{"formula": "NaLi3PtO4", "sg": "P1", "case": "Cm order with 54% unlike pairs", "xc": "HSE06 hybrid DFT", "remark": "doubtful: a missing or small moment may come from starting with too little spin, or none", "calculated band gap [eV]": 0.68}
{"formula": "Fe2CoPd3", "sg": "P2/m, no. 10", "xc": "optPBE-vdW", "formation energy [eV/atom]": -0.01}
{"formula": "K2NaUI6", "sg": "Fm-3m, no. 225", "xc": "HSE06 hybrid DFT", "largest spin moment on one atom [μB]": 2.816}
{"formula": "CaBNO5", "sg": "P3_121, no. 152", "xc": "GGA-PBEsol", "mean electron effective mass [m_e]": 1.74}
{"formula": "Li5HF4", "sg": "R-3m", "xc": "DFT-LDA", "bulk modulus [GPa]": 73}
{"formula": "K2NiF4-type Ca2SiO4", "sg": "I4/mmm", "case": "at 8 GPa", "xc": "rMS-RPBEl", "mean electron effective mass [m_e]": 0.62}
{"formula": "GaSn", "sg": "P-6m2, no. 187", "xc": "GGA-PBEsol", "volume [Å³/atom]": 22.5}
{"formula": "Na3Mn2AsO6", "sg": "C2/m, no. 12", "xc": "HSE06 hybrid DFT", "net magnetic moment [μB/atom]": 0.00}